Relaxed structures from a DFT study of the reaction O-Ga(NMe2)2* + H2O → O-Ga(NMe2)(OH)* + HNMe2 (co-reactant's ligand exchange; following O-H* + Ga(NMe2)3 → O-Ga(NMe2)2* + HNMe2; the grafted Ga is bonded to one O and one OH of the surface) on α-cristobalite SiO2(101) with 4.9 single silanols per nm²

They can include metastable forms, forms that only their symmetry keeps from distorting, and reference structures, such as a clean host or a free molecule. Many lattices were held, and may come from another functional. Learned potentials proposed many of the starting structures, and made any amorphous part.

A slab (4 C, 1 Ga, 29 H, 2 N, 65 O and 32 Si atoms), relaxed in r2SCAN+rVV10 with the first 40 atoms held:
133
Lattice="12.8567 0 0 -2.0524 12.6918 0 0 0 25" pbc="T T F"
H 7.08 2.814 6
H 3.353 5.987 6
H -0.375 9.16 6
H 8.755 12.333 6
H 1.73 0.184 6.474
H 10.859 3.357 6.474
H 7.132 6.53 6.474
H 3.405 9.703 6.474
O 5.86 1.102 7.332
O 2.133 4.275 7.332
O 11.262 7.448 7.332
O 7.535 10.621 7.332
Si 6.589 2.542 7.355
Si 2.862 5.715 7.355
Si -0.866 8.888 7.355
Si 8.264 12.061 7.355
Si 2.254 0.294 7.843
O 9.266 0.518 7.774
Si 11.383 3.467 7.843
O 5.539 3.691 7.774
Si 7.656 6.64 7.843
O 1.812 6.864 7.774
Si 3.929 9.813 7.843
O 10.942 10.037 7.774
O 0 2.816 7.898
O 9.129 5.989 7.898
O 5.402 9.162 7.898
O 1.675 12.335 7.898
Si 5.232 0.017 8.345
O 2.383 1.84 8.29
Si 1.505 3.19 8.345
O 11.512 5.013 8.29
Si 10.634 6.363 8.345
O 7.785 8.186 8.29
Si 6.907 9.536 8.345
O 4.058 11.358 8.29
O 7.806 2.577 8.414
O 4.078 5.75 8.414
O 0.351 8.923 8.414
O 9.48 12.096 8.414
Si 1.645 8.063 8.843
Si 10.781 11.239 8.846
Si 9.108 1.72 8.855
O 10.409 2.676 8.866
Si 5.378 4.896 8.864
O 6.683 5.848 8.864
O 2.955 9.012 8.87
O -0.774 12.193 8.867
O 5.274 0.688 9.812
O 1.555 3.816 9.832
O 10.665 7.01 9.823
O 6.9 10.122 9.85
O 1.385 7.443 10.308
O 10.565 10.652 10.332
O 8.946 1.149 10.364
O 5.194 4.383 10.388
O 1.825 11.633 11.128
Si 4.593 0.387 11.243
O 0.108 2.131 11.228
O 9.234 5.311 11.214
Si 0.908 3.541 11.281
Si 10.017 6.727 11.266
Si 6.314 9.89 11.333
O 5.525 8.486 11.437
O 3.565 1.562 11.628
O -0.117 4.744 11.622
O 8.99 7.916 11.643
O 5.304 11.107 11.68
Si 1.927 7.639 11.814
Si -1.718 10.843 11.834
Si 9.443 1.363 11.893
Si 5.657 4.54 11.938
O 3.386 6.974 11.962
O -0.249 10.204 11.965
O 7.147 3.945 12.134
O 10.908 0.746 12.158
O 2.116 9.201 12.165
O -1.611 12.402 12.231
O 9.527 2.924 12.29
Si 1.292 10.598 12.273
O 5.769 0.41 12.368
Si 12.473 1.088 12.373
O 2.046 3.53 12.427
Si 8.694 4.306 12.373
O 5.734 6.078 12.447
O 11.178 6.73 12.389
O 7.539 9.963 12.391
Si 4.846 7.434 12.482
Si 5.055 12.297 12.734
O 8.385 0.578 12.848
Si 3.372 2.668 12.812
O 4.645 3.671 12.846
Si -0.355 5.877 12.752
O 0.902 6.893 12.825
Si 8.85 9.081 12.755
O 10.128 10.058 12.823
O 1.524 11.264 13.694
O -0.124 1.747 13.842
O 8.911 5.021 13.824
O 4.816 8.071 13.972
H 0.794 1.703 14.154
O 3.07 1.983 14.236
H 9.821 5.024 14.156
O -0.69 5.176 14.185
O 8.628 8.459 14.244
O 4.716 11.641 14.217
H -0.317 4.3 14.341
H 8.531 7.502 14.318
H 4.073 8.623 14.435
H 1.337 8.814 14.63
H 5.435 10.99 14.614
H 3.69 1.312 14.679
H 5.931 9.127 14.78
Ga 2.854 11.305 14.939
H 7.245 9.891 15.009
O 6.297 9.949 15.186
N 3.128 9.51 15.526
C 1.9 8.702 15.555
H 6.437 1.12 15.716
H 2.158 7.64 15.667
N 4.522 0.248 15.801
H 0.534 12.237 16.25
C 5.603 1.014 16.412
H 1.242 8.973 16.394
C 3.392 0.113 16.725
H 5.245 2.022 16.662
C 3.791 9.402 16.834
H 4.656 10.063 16.893
H 2.995 1.105 16.978
H 4.148 8.376 16.992
H 5.983 0.56 17.342
H 3.104 9.643 17.659
H 1.613 12.307 17.669

A slab (4 C, 1 Ga, 27 H, 2 N, 64 O and 32 Si atoms), relaxed in r2SCAN+rVV10 with the first 40 atoms held:
130
Lattice="12.8567 0 0 -2.0524 12.6918 0 0 0 25" pbc="T T F"
H 7.08 2.814 6
H 3.353 5.987 6
H -0.375 9.16 6
H 8.755 12.333 6
H 1.73 0.184 6.474
H 10.859 3.357 6.474
H 7.132 6.53 6.474
H 3.405 9.703 6.474
O 5.86 1.102 7.332
O 2.133 4.275 7.332
O 11.262 7.448 7.332
O 7.535 10.621 7.332
Si 6.589 2.542 7.355
Si 2.862 5.715 7.355
Si -0.866 8.888 7.355
Si 8.264 12.061 7.355
Si 2.254 0.294 7.843
O 9.266 0.518 7.774
Si 11.383 3.467 7.843
O 5.539 3.691 7.774
Si 7.656 6.64 7.843
O 1.812 6.864 7.774
Si 3.929 9.813 7.843
O 10.942 10.037 7.774
O 0 2.816 7.898
O 9.129 5.989 7.898
O 5.402 9.162 7.898
O 1.675 12.335 7.898
Si 5.232 0.017 8.345
O 2.383 1.84 8.29
Si 1.505 3.19 8.345
O 11.512 5.013 8.29
Si 10.634 6.363 8.345
O 7.785 8.186 8.29
Si 6.907 9.536 8.345
O 4.058 11.358 8.29
O 7.806 2.577 8.414
O 4.078 5.75 8.414
O 0.351 8.923 8.414
O 9.48 12.096 8.414
Si 10.774 11.237 8.843
Si 9.112 1.719 8.858
O 10.408 2.683 8.864
Si 5.378 4.892 8.856
O 6.682 5.846 8.869
Si 1.648 8.067 8.858
O 2.957 9.015 8.867
O -0.775 12.19 8.87
O 5.298 0.661 9.817
O 1.517 3.828 9.824
O 10.676 7.017 9.818
O 6.887 10.153 9.844
O 10.498 10.646 10.316
O 8.989 1.15 10.366
O 5.191 4.317 10.362
O 1.432 7.516 10.362
O 9.225 5.339 11.202
O 1.826 11.645 11.217
Si 4.642 0.373 11.255
O 0.112 2.162 11.318
Si 0.869 3.586 11.273
Si 9.998 6.761 11.251
Si 6.289 9.952 11.334
O 5.505 8.533 11.385
O 3.582 1.577 11.544
O -0.145 4.783 11.629
O 8.967 7.95 11.593
O 5.304 11.169 11.725
Si 11.084 10.809 11.81
Si 9.465 1.375 11.905
Si 5.697 4.521 11.89
Si 1.926 7.713 11.897
O -0.3 10.165 11.867
O 7.174 3.925 12.121
O 3.388 7.054 12.07
O 10.931 0.763 12.214
O -1.622 12.366 12.219
O 9.58 2.951 12.257
O 5.749 6.072 12.307
O 2.045 9.262 12.332
Si 1.184 10.636 12.332
O 5.775 0.469 12.396
Si 12.503 1.072 12.437
O 2.085 3.628 12.354
Si 8.721 4.311 12.355
O 11.148 6.772 12.391
Si 4.907 7.454 12.44
O 7.498 9.963 12.413
Si 3.39 2.731 12.64
O 8.383 0.646 12.845
O 4.684 3.655 12.842
Si -0.387 5.923 12.758
Si 8.797 9.064 12.762
O 10.091 10.037 12.829
Si 5.059 12.328 12.844
O 0.885 6.909 12.851
O 1.162 11.359 13.746
O 8.923 5.024 13.811
O 0.098 1.651 13.89
O 4.955 8.01 13.957
O 2.961 1.936 14.066
H 1.977 2.028 14.12
H 9.832 5.019 14.146
O -0.751 5.204 14.179
H 8.628 7.382 14.22
O 8.55 8.344 14.194
H 5.677 8.581 14.235
O 4.807 11.731 14.309
H -0.333 4.356 14.365
H 0.541 0.962 14.576
H 4.005 12.114 14.787
Ga 3.169 0.046 14.901
H -1.215 10.96 14.916
H 5.305 2.126 15.415
N 1.394 0.187 15.598
N 4.821 0.106 15.781
C -1.354 11.599 15.789
H 10.427 11.773 15.917
C 5.352 1.392 16.223
H 6.407 1.273 16.502
H 2.461 10.834 16.487
H 1.822 1.966 16.659
H -0.992 11.061 16.676
C 1.292 1.019 16.803
C 2.864 11.788 16.84
H 0.241 1.251 17.014
H 4.821 1.802 17.096
H 3.917 11.622 17.098
H 1.711 0.525 17.691
H 2.334 12.078 17.761

A slab (4 C, 1 Ga, 27 H, 2 N, 64 O and 32 Si atoms), relaxed in r2SCAN+rVV10 with the first 40 atoms held:
130
Lattice="12.8567 0 0 -2.0524 12.6918 0 0 0 25" pbc="T T F"
H 7.08 2.814 6
H 3.353 5.987 6
H -0.375 9.16 6
H 8.755 12.333 6
H 1.73 0.184 6.474
H 10.859 3.357 6.474
H 7.132 6.53 6.474
H 3.405 9.703 6.474
O 5.86 1.102 7.332
O 2.133 4.275 7.332
O 11.262 7.448 7.332
O 7.535 10.621 7.332
Si 6.589 2.542 7.355
Si 2.862 5.715 7.355
Si -0.866 8.888 7.355
Si 8.264 12.061 7.355
Si 2.254 0.294 7.843
O 9.266 0.518 7.774
Si 11.383 3.467 7.843
O 5.539 3.691 7.774
Si 7.656 6.64 7.843
O 1.812 6.864 7.774
Si 3.929 9.813 7.843
O 10.942 10.037 7.774
O 0 2.816 7.898
O 9.129 5.989 7.898
O 5.402 9.162 7.898
O 1.675 12.335 7.898
Si 5.232 0.017 8.345
O 2.383 1.84 8.29
Si 1.505 3.19 8.345
O 11.512 5.013 8.29
Si 10.634 6.363 8.345
O 7.785 8.186 8.29
Si 6.907 9.536 8.345
O 4.058 11.358 8.29
O 7.806 2.577 8.414
O 4.078 5.75 8.414
O 0.351 8.923 8.414
O 9.48 12.096 8.414
Si 1.645 8.063 8.845
Si 10.779 11.238 8.849
Si 9.108 1.721 8.852
O 10.409 2.676 8.867
Si 5.378 4.898 8.864
O 6.685 5.846 8.863
O 2.953 9.015 8.869
O -0.774 12.192 8.866
O 5.256 0.654 9.829
O 1.549 3.817 9.832
O 10.645 7.003 9.827
O 6.963 10.144 9.836
O 1.391 7.452 10.317
O 10.559 10.655 10.335
O 8.934 1.147 10.358
O 5.184 4.397 10.39
O 0.081 2.149 11.225
O 1.743 11.664 11.207
Si 4.563 0.393 11.261
Si 0.884 3.557 11.275
O 9.205 5.332 11.25
Si 9.988 6.751 11.275
O 5.494 8.464 11.251
Si 6.303 9.863 11.274
O 3.585 1.612 11.63
O -0.135 4.766 11.605
O 8.97 7.953 11.634
O 5.281 11.095 11.564
Si 1.904 7.658 11.833
Si 9.42 1.366 11.889
Si 5.636 4.583 11.941
Si 11.08 10.853 11.856
O 3.369 7.01 12.008
O -0.317 10.197 12.032
O 10.886 0.76 12.165
O 7.113 3.963 12.155
O 2.069 9.222 12.186
O -1.637 12.419 12.229
O 9.481 2.922 12.29
Si 1.221 10.6 12.334
O 5.751 0.38 12.383
Si 12.45 1.106 12.373
O 2.016 3.544 12.43
Si 8.662 4.314 12.396
O 5.727 6.129 12.427
O 11.157 6.747 12.391
Si 4.857 7.5 12.406
O 7.429 9.898 12.432
Si 5.053 12.255 12.644
Si -0.381 5.887 12.749
O 8.359 0.549 12.821
Si 3.357 2.711 12.813
O 0.878 6.903 12.834
Si 8.79 9.077 12.796
O 10.026 10.114 12.829
O 4.608 3.741 12.858
O -0.147 1.773 13.839
O 4.938 8.323 13.797
O 1.45 11.219 13.781
O 8.861 4.988 13.864
H 5.11 10.56 14.127
O 4.732 11.46 14.089
H 0.768 1.72 14.158
O 3.074 2.007 14.233
H 9.773 5.082 14.174
O -0.709 5.168 14.173
H -0.367 4.274 14.3
H 8.278 7.541 14.328
O 8.687 8.41 14.264
H 4.174 8.691 14.35
H 3.719 1.345 14.649
Ga 2.841 11.317 14.942
H 1.396 8.777 14.967
H 6.547 1.2 15.193
N 3.259 9.574 15.553
N 4.684 0.339 15.699
H 2.446 7.647 15.834
C 2.111 8.692 15.786
C 5.864 1.13 16.042
H 5.553 2.152 16.296
H 5.04 10.185 16.52
H 0.8 12.414 16.544
H 1.589 8.916 16.728
C 4.195 9.509 16.68
C 3.734 0.311 16.817
H 4.6 8.494 16.777
H 6.422 0.729 16.903
H 3.394 1.33 17.041
H 3.723 9.773 17.638
H 2.113 12.585 17.74

A slab (2 C, 1 Ga, 22 H, 1 N, 65 O and 32 Si atoms), relaxed in r2SCAN+rVV10 with the first 40 atoms held:
123
Lattice="12.8567 0 0 -2.0524 12.6918 0 0 0 25" pbc="T T F"
H 7.08 2.814 6
H 3.353 5.987 6
H -0.375 9.16 6
H 8.755 12.333 6
H 1.73 0.184 6.474
H 10.859 3.357 6.474
H 7.132 6.53 6.474
H 3.405 9.703 6.474
O 5.86 1.102 7.332
O 2.133 4.275 7.332
O 11.262 7.448 7.332
O 7.535 10.621 7.332
Si 6.589 2.542 7.355
Si 2.862 5.715 7.355
Si -0.866 8.888 7.355
Si 8.264 12.061 7.355
Si 2.254 0.295 7.843
O 9.267 0.518 7.774
Si 11.383 3.467 7.843
O 5.539 3.691 7.774
Si 7.656 6.64 7.843
O 1.812 6.864 7.774
Si 3.929 9.813 7.843
O 10.941 10.037 7.774
O 0 2.816 7.898
O 9.129 5.989 7.898
O 5.402 9.162 7.898
O 1.675 12.335 7.898
Si 5.232 0.017 8.345
O 2.383 1.84 8.29
Si 1.505 3.19 8.345
O 11.512 5.013 8.29
Si 10.634 6.363 8.345
O 7.785 8.186 8.29
Si 6.907 9.536 8.345
O 4.058 11.358 8.29
O 7.806 2.577 8.414
O 4.078 5.75 8.414
O 0.351 8.923 8.414
O 9.481 12.096 8.414
Si 9.107 1.719 8.856
O 10.408 2.676 8.866
Si 5.379 4.894 8.855
O 6.682 5.849 8.864
Si 1.651 8.065 8.853
O 2.954 9.021 8.865
Si 10.779 11.237 8.853
O -0.775 12.192 8.866
O 5.224 0.664 9.826
O 1.522 3.829 9.824
O 10.656 7.006 9.823
O 6.946 10.186 9.818
O 1.464 7.477 10.346
O 10.562 10.651 10.342
O 8.927 1.149 10.363
O 5.193 4.342 10.362
O 0.061 2.173 11.25
O 9.199 5.336 11.232
O 5.455 8.521 11.198
Si 6.257 9.927 11.242
O 1.692 11.719 11.243
Si 4.535 0.437 11.269
Si 0.85 3.591 11.268
Si 9.978 6.758 11.259
O 3.564 1.668 11.636
O -0.17 4.808 11.584
O 8.949 7.961 11.588
O 5.233 11.138 11.559
Si 9.396 1.361 11.902
Si 5.651 4.561 11.902
Si 1.922 7.72 11.883
Si 11.053 10.854 11.875
O -0.34 10.223 12.091
O 10.864 0.765 12.181
O 7.123 3.952 12.16
O 3.396 7.114 12.155
O 2.047 9.287 12.226
O -1.683 12.421 12.241
O 9.481 2.923 12.292
O 5.778 6.13 12.283
O 5.731 0.434 12.373
Si 12.427 1.121 12.392
O 1.997 3.628 12.402
Si 8.673 4.317 12.386
O 11.131 6.785 12.395
Si 4.941 7.506 12.363
O 7.396 9.947 12.389
Si 1.193 10.66 12.385
Si -0.395 5.926 12.737
Si 8.723 9.082 12.738
Si 5.002 12.276 12.676
O 8.332 0.55 12.833
Si 3.326 2.785 12.801
O 4.597 3.793 12.848
O 0.868 6.933 12.83
O 9.991 10.079 12.829
O 8.919 5.023 13.838
O 5.188 8.262 13.798
O 1.414 11.303 13.823
O -0.16 1.785 13.854
H 6.095 8.194 14.137
H 4.946 10.54 14.14
O 4.644 11.466 14.095
H 0.757 1.744 14.171
O 2.978 2.129 14.228
H 9.831 4.982 14.163
O -0.743 5.202 14.155
O 8.359 8.352 14.15
H -0.32 4.354 14.338
H 8.715 7.466 14.294
H 3.643 1.565 14.704
Ga 2.715 11.491 15.058
H 1.457 8.945 15.321
O 4.764 0.574 15.436
H 3.011 8.102 15.49
C 2.331 8.826 15.967
N 2.969 10.108 16.204
H 5.14 0.828 16.283
H 4.916 9.345 16.611
H 1.988 8.387 16.915
C 4.148 10.015 17.037
H 4.607 10.998 17.181
H 3.895 9.62 18.031

A slab (2 C, 1 Ga, 22 H, 1 N, 65 O and 32 Si atoms), relaxed in r2SCAN+rVV10 with the first 40 atoms held:
123
Lattice="12.8567 0 0 -2.0524 12.6918 0 0 0 25" pbc="T T F"
H 7.08 2.814 6
H 3.353 5.987 6
H -0.375 9.16 6
H 8.755 12.333 6
H 1.73 0.184 6.474
H 10.859 3.357 6.474
H 7.132 6.53 6.474
H 3.405 9.703 6.474
O 5.86 1.102 7.332
O 2.133 4.275 7.332
O 11.262 7.448 7.332
O 7.535 10.621 7.332
Si 6.589 2.542 7.355
Si 2.862 5.715 7.355
Si -0.866 8.888 7.355
Si 8.264 12.061 7.355
Si 2.254 0.295 7.843
O 9.267 0.518 7.774
Si 11.383 3.467 7.843
O 5.539 3.691 7.774
Si 7.656 6.64 7.843
O 1.812 6.864 7.774
Si 3.929 9.813 7.843
O 10.941 10.037 7.774
O 0 2.816 7.898
O 9.129 5.989 7.898
O 5.402 9.162 7.898
O 1.675 12.335 7.898
Si 5.232 0.017 8.345
O 2.383 1.84 8.29
Si 1.505 3.19 8.345
O 11.512 5.013 8.29
Si 10.634 6.363 8.345
O 7.785 8.186 8.29
Si 6.907 9.536 8.345
O 4.058 11.358 8.29
O 7.806 2.577 8.414
O 4.078 5.75 8.414
O 0.351 8.923 8.414
O 9.481 12.096 8.414
Si 9.107 1.72 8.855
O 10.408 2.676 8.866
Si 5.379 4.893 8.854
O 6.681 5.849 8.865
Si 1.651 8.065 8.852
O 2.954 9.021 8.865
Si 10.78 11.237 8.853
O -0.775 12.193 8.866
O 5.221 0.669 9.823
O 1.521 3.834 9.821
O 10.658 7.006 9.823
O 6.935 10.184 9.821
O 1.463 7.472 10.343
O 10.568 10.653 10.344
O 8.931 1.148 10.362
O 5.194 4.331 10.358
O 0.068 2.174 11.248
O 9.198 5.34 11.231
O 5.457 8.519 11.215
O 1.708 11.716 11.247
Si 4.537 0.442 11.267
Si 0.85 3.596 11.265
Si 9.979 6.76 11.259
Si 6.257 9.925 11.254
O 3.555 1.663 11.638
O -0.173 4.808 11.584
O 8.953 7.965 11.586
O 5.234 11.135 11.587
Si 9.406 1.364 11.899
Si 5.657 4.549 11.897
Si 1.928 7.711 11.877
Si 11.062 10.856 11.875
O 3.399 7.099 12.146
O -0.33 10.226 12.092
O 10.873 0.765 12.179
O 7.129 3.939 12.155
O 2.055 9.279 12.221
O -1.674 12.423 12.242
O 9.495 2.927 12.285
O 5.784 6.118 12.271
O 5.74 0.457 12.363
Si 12.434 1.123 12.391
O 2.002 3.64 12.393
Si 8.676 4.315 12.383
O 11.132 6.786 12.396
Si 4.943 7.49 12.369
O 7.405 9.949 12.393
Si 1.207 10.654 12.384
Si -0.394 5.927 12.737
Si 8.733 9.084 12.739
Si 5.004 12.293 12.682
O 8.341 0.559 12.835
Si 3.322 2.787 12.798
O 4.604 3.781 12.847
O 0.871 6.932 12.828
O 10.001 10.08 12.829
O 8.92 5.016 13.837
O 5.179 8.215 13.816
O 1.435 11.289 13.825
O -0.153 1.788 13.853
O 4.622 11.537 14.121
H 0.767 1.757 14.165
O 2.958 2.142 14.226
H 9.832 4.977 14.161
O -0.739 5.206 14.158
H 6.086 8.164 14.154
O 8.379 8.353 14.153
H -0.316 4.358 14.341
H 8.736 7.467 14.292
H 4.924 10.62 14.253
H 3.614 1.584 14.721
H 1.793 8.816 15.116
Ga 2.712 11.514 15.075
O 4.685 0.586 15.49
H 3.049 7.983 16.039
C 2.376 8.853 16.039
N 3.137 10.084 16.114
H 5.203 0.882 16.242
H 1.677 8.738 16.883
C 3.915 10.212 17.325
H 4.496 11.14 17.32
H 4.631 9.381 17.421
H 3.293 10.209 18.236

A slab (2 C, 1 Ga, 22 H, 1 N, 65 O and 32 Si atoms), relaxed in r2SCAN+rVV10 with the first 40 atoms held:
123
Lattice="12.8567 0 0 -2.0524 12.6918 0 0 0 25" pbc="T T F"
H 7.08 2.814 6
H 3.353 5.987 6
H -0.375 9.16 6
H 8.755 12.333 6
H 1.73 0.184 6.474
H 10.859 3.357 6.474
H 7.132 6.53 6.474
H 3.405 9.703 6.474
O 5.86 1.102 7.332
O 2.133 4.275 7.332
O 11.262 7.448 7.332
O 7.535 10.621 7.332
Si 6.589 2.542 7.355
Si 2.862 5.715 7.355
Si -0.866 8.888 7.355
Si 8.264 12.061 7.355
Si 2.254 0.295 7.843
O 9.267 0.518 7.774
Si 11.383 3.467 7.843
O 5.539 3.691 7.774
Si 7.656 6.64 7.843
O 1.812 6.864 7.774
Si 3.929 9.813 7.843
O 10.941 10.037 7.774
O 0 2.816 7.898
O 9.129 5.989 7.898
O 5.402 9.162 7.898
O 1.675 12.335 7.898
Si 5.232 0.017 8.345
O 2.383 1.84 8.29
Si 1.505 3.19 8.345
O 11.512 5.013 8.29
Si 10.634 6.363 8.345
O 7.785 8.186 8.29
Si 6.907 9.536 8.345
O 4.058 11.358 8.29
O 7.806 2.577 8.414
O 4.078 5.75 8.414
O 0.351 8.923 8.414
O 9.481 12.096 8.414
Si 1.645 8.063 8.845
Si 10.779 11.238 8.849
Si 9.107 1.721 8.852
O 10.409 2.675 8.866
Si 5.378 4.897 8.864
O 6.686 5.845 8.863
O 2.954 9.014 8.869
O -0.774 12.192 8.865
O 5.251 0.656 9.83
O 1.55 3.815 9.832
O 10.652 7.006 9.824
O 6.972 10.141 9.836
O 1.387 7.455 10.318
O 10.561 10.658 10.338
O 8.925 1.15 10.359
O 5.183 4.398 10.391
O 0.09 2.135 11.222
O 9.228 5.311 11.23
O 5.509 8.448 11.239
O 1.743 11.65 11.191
Si 4.568 0.376 11.265
Si 0.887 3.546 11.274
Si 9.996 6.74 11.268
Si 6.312 9.851 11.272
O -0.138 4.751 11.607
O 8.967 7.93 11.63
O 5.285 11.077 11.561
O 3.587 1.587 11.659
Si 1.903 7.652 11.834
Si 9.412 1.355 11.891
Si 5.64 4.581 11.94
Si 11.074 10.847 11.862
O 3.372 7.011 11.998
O -0.318 10.198 12.038
O 10.882 0.753 12.147
O 7.121 3.973 12.147
O 2.062 9.214 12.201
O -1.647 12.41 12.249
O 9.474 2.91 12.306
Si 1.221 10.598 12.328
O 5.756 0.348 12.384
Si 12.443 1.101 12.372
O 2.022 3.539 12.425
Si 8.673 4.313 12.387
O 5.721 6.124 12.437
O 11.165 6.745 12.384
Si 4.86 7.499 12.397
O 7.434 9.881 12.434
Si -0.38 5.876 12.747
Si 5.057 12.227 12.654
O 8.361 0.526 12.823
Si 3.361 2.709 12.817
O 0.885 6.884 12.834
Si 8.79 9.051 12.795
O 10.024 10.093 12.826
O 4.617 3.729 12.856
O -0.174 1.786 13.832
O 8.886 5.019 13.841
O 4.93 8.35 13.774
O 1.465 11.24 13.766
H 5.136 10.502 14.09
O 4.752 11.403 14.088
H 0.726 1.712 14.185
H 9.798 5.065 14.162
O -0.72 5.156 14.168
O 3.047 2.043 14.254
H -0.385 4.259 14.297
H 8.419 7.441 14.29
O 8.676 8.369 14.255
H 4.158 8.659 14.349
H 3.669 1.427 14.697
Ga 2.846 11.236 14.927
H 1.358 8.743 14.969
O 4.744 0.207 15.625
N 3.235 9.511 15.563
C 2.062 8.66 15.799
H 2.376 7.61 15.871
H 5.454 0.501 16.202
H 5.042 10.07 16.512
H 1.535 8.914 16.73
C 4.172 9.43 16.688
H 4.537 8.401 16.794
H 3.715 9.724 17.643

A slab (2 C, 1 Ga, 22 H, 1 N, 65 O and 32 Si atoms), relaxed in r2SCAN+rVV10 with the first 40 atoms held:
123
Lattice="12.8567 0 0 -2.0524 12.6918 0 0 0 25" pbc="T T F"
H 7.08 2.814 6
H 3.353 5.987 6
H -0.375 9.16 6
H 8.755 12.333 6
H 1.73 0.184 6.474
H 10.859 3.357 6.474
H 7.132 6.53 6.474
H 3.405 9.703 6.474
O 5.86 1.102 7.332
O 2.133 4.275 7.332
O 11.262 7.448 7.332
O 7.535 10.621 7.332
Si 6.589 2.542 7.355
Si 2.862 5.715 7.355
Si -0.866 8.888 7.355
Si 8.264 12.061 7.355
Si 2.254 0.294 7.843
O 9.266 0.518 7.774
Si 11.383 3.467 7.843
O 5.539 3.691 7.774
Si 7.656 6.64 7.843
O 1.812 6.864 7.774
Si 3.929 9.813 7.843
O 10.942 10.037 7.774
O 0 2.816 7.898
O 9.129 5.989 7.898
O 5.402 9.162 7.898
O 1.675 12.335 7.898
Si 5.232 0.017 8.345
O 2.383 1.84 8.29
Si 1.505 3.19 8.345
O 11.512 5.013 8.29
Si 10.634 6.363 8.345
O 7.785 8.186 8.29
Si 6.907 9.536 8.345
O 4.058 11.358 8.29
O 7.806 2.577 8.414
O 4.078 5.75 8.414
O 0.351 8.923 8.414
O 9.48 12.096 8.414
Si 1.645 8.063 8.845
Si 10.779 11.238 8.849
Si 9.107 1.72 8.853
O 10.409 2.674 8.867
Si 5.378 4.898 8.864
O 6.686 5.845 8.864
O 2.954 9.014 8.869
O -0.774 12.193 8.866
O 5.251 0.657 9.83
O 1.549 3.816 9.832
O 10.651 7.006 9.824
O 6.972 10.141 9.837
O 1.389 7.455 10.318
O 10.562 10.658 10.337
O 8.925 1.149 10.358
O 5.183 4.397 10.39
O 0.084 2.142 11.224
O 9.222 5.319 11.237
O 5.503 8.454 11.24
O 1.741 11.655 11.192
Si 4.568 0.38 11.265
Si 0.884 3.551 11.274
Si 9.994 6.745 11.27
Si 6.31 9.854 11.273
O -0.136 4.759 11.607
O 8.969 7.94 11.629
O 5.287 11.083 11.562
O 3.587 1.592 11.658
Si 1.903 7.655 11.835
Si 9.412 1.357 11.89
Si 5.64 4.582 11.94
Si 11.076 10.853 11.861
O 3.371 7.011 12.002
O -0.319 10.201 12.04
O 10.881 0.753 12.15
O 7.119 3.97 12.148
O 2.063 9.218 12.198
O -1.644 12.417 12.242
O 9.476 2.913 12.3
Si 1.221 10.601 12.327
O 5.755 0.352 12.383
Si 12.442 1.104 12.372
O 2.02 3.541 12.424
Si 8.67 4.313 12.39
O 5.725 6.126 12.431
O 11.163 6.749 12.386
Si 4.86 7.499 12.398
O 7.431 9.883 12.437
Si -0.381 5.882 12.748
Si 5.057 12.233 12.654
O 8.36 0.532 12.825
Si 3.36 2.714 12.816
O 0.883 6.892 12.835
Si 8.792 9.06 12.796
O 10.023 10.104 12.827
O 4.615 3.735 12.857
O -0.173 1.785 13.834
O 8.877 5.008 13.848
O 4.935 8.342 13.78
O 1.466 11.241 13.766
H 5.138 10.511 14.094
O 4.75 11.409 14.088
H 0.728 1.712 14.183
H 9.79 5.074 14.165
O -0.719 5.163 14.17
O 3.044 2.047 14.252
H -0.382 4.268 14.3
H 8.372 7.474 14.308
O 8.693 8.381 14.258
H 4.164 8.664 14.351
H 3.668 1.435 14.696
Ga 2.845 11.238 14.928
H 1.366 8.744 14.962
O 4.746 0.207 15.631
N 3.241 9.511 15.558
H 2.393 7.603 15.842
C 2.074 8.651 15.787
H 5.465 0.499 16.197
H 5.04 10.076 16.521
H 1.551 8.89 16.724
C 4.176 9.427 16.685
H 4.549 8.4 16.781
H 3.711 9.705 17.641
